- As vacancy close to the In0.5Ga0.5As(110)/Al2O3 interface, 7.1 Å into the In0.5Ga0.5As from interface 1, the upper (110) face of In0.5Ga0.5As against Al2O3, at a site bonded to 2 Ga + 2 In, Fermi level at the VBM of In0.5Ga0.5As, against grey As: r²SCAN (remark: one site in one model; includes a wider rearrangement of the stack; not checked against measurements) formation energy (charge -2) 3.91 eV, formation energy (charge -3) 4.69 eV
- Al in Fm-3m, #225, randomly distributed substitutional In on Al sites, mean over directions with stationary atoms, 5.8 defects for every 100 sites of the host lattice: r2SCAN + Kubo-Greenwood on PBEsol geometries residual resistivity 1.5 μΩ cm, residual resistivity per defect concentration 0.26 μΩ cm per % of sites
- H_O in a-InLaO (In:La = 5:1), site-averaged, Fermi level at the conduction band minimum (n-type limit), ½O2 and ½H2 references: HSE06 (remark: a learned potential made the glass; not checked against measurements) formation energy (charge +1) 2.97 eV
- clean Ge(100)-p(2×2) surface with asymmetric dimers, W atom (bonded to 6 F, and to Ge of the surface) of intact adsorbed WF6, coverage = 0.78/nm2: r2SCAN+rVV10 (remark: partly dissociated, with a bond stretched by over 18%) shortest bond length W-F 1.85 Å, longest bond length W-F 2.24 Å, bond length W-Ge (to the surface) 2.71 Å, height above the adsorbate-free surface's top heavy atom 2.2 Å